4H-silicon carbide, vanadium at the Si position paired with B at the C position, 4H polytype, charge -1, spin 1/2, on the quasi-cubic site of C and the quasi-cubic site of Si, about Cs symmetry, nucleus: C with 3 Si at 1.85 to 1.87 Å and 1 V at 1.97 Å, 1.97 Å from the atom with the most spin by r2SCAN on HSE06 geometries (remark: a mean over unlike nuclei or directions; sensitive to the k-mesh) -> local spin population from Voronoi analysis -0.007 electrons
baddeleyite-type hafnia, Ta-N pair (Ta_Hf–N_O), charge -1, spin 1/2, on the O site with 4 Hf at a mean 2.20 Å, about C1 symmetry, nucleus: Hf with 6 O at 2.06 to 2.26 Å and 1 N at 2.11 Å, 3.48 Å from the atom with the most spin by DD-PBE0 on HSE06 geometries -> local spin population from Voronoi analysis 0.010 electrons
HfZrO4 in Pc, La on Zr's site next to Y on Zr's site, polar orthorhombic phase, Hf and Zr in alternate (001) planes, charge -1, spin 1/2, about C1 symmetry, nucleus: Hf with 7 O at 2.03 to 2.26 Å, 2.06 Å from the atom with the most spin by r2SCAN on HSE06 geometries (remark: this charge is never the stable one) -> local spin population from Voronoi analysis -0.011 electrons
diamond cubic silicon in Fd-3m, Cr-In pair (Cr_i–In_Si), charge 0, spin 5/2, about C3v symmetry, nucleus: In with 4 Si at 2.45 to 2.60 Å and 1 Cr at 2.64 Å, part of the defect, 2.64 Å from the atom with the most spin by PBEsol on HSE06 geometries -> local spin population from Voronoi analysis 0.075 electrons
zincblende gallium phosphide, Te-O pair (Te_P–O_P), charge +1, spin 1/2, about C1 symmetry, nucleus: Ga with 4 P at 2.36 Å, 3.87 Å from the atom with the most spin, the higher in isotropic coupling's size of 2 such by DD-PBE0 on HSE06 geometries (remark: this charge is never the stable one) -> local spin population from Voronoi analysis 0.021 electrons
tetragonal rutile tin dioxide, Rh at the Sn position, charge +1, spin 1, about D2h symmetry, nucleus: Sn with 6 O at 2.05 to 2.10 Å, 3.2 Å from the atom with the most spin, mean of 2 alike by r2SCAN on HSE06 geometries -> local spin population from Voronoi analysis -0.003 electrons
C-type yttria, Sb at the Y position, charge -3, spin 1/2, on the Y site with 6 O at a mean 2.28 Å, about C2 symmetry, nucleus: Y with 6 O at 2.15 to 2.36 Å, 3.67 Å from the atom with the most spin, mean of 2 alike by PBEsol on HSE06 geometries (remark: this charge is never the stable one) -> local spin population from Voronoi analysis 0.006 electrons
zincblende gallium arsenide in F-43m, H-Ga pair (H_i–Ga_As), charge 0, spin 1/2, about Cs symmetry, nucleus: Ga with 4 As at 2.45 to 2.46 Å, 6.08 Å from the atom with the most spin by PBEsol on HSE06 geometries -> local spin population from Voronoi analysis 0.021 electrons
hexagonal lanthana in P-3m1, Cu at the La position, charge -1, spin 1/2, about Cs symmetry, nucleus: Cu with 4 O at 1.93 to 2.12 Å and 2 La at 3.20 Å, part of the defect and with the most spin by HSE -> local spin population from Voronoi analysis 0.672 electrons, spin-up minus spin-down s occupation in the atom's PAW sphere 0.004 electrons, PAW-sphere p spin population of the atom -0.004 electrons, d contribution to the site's PAW-sphere spin magnetisation 0.694 electrons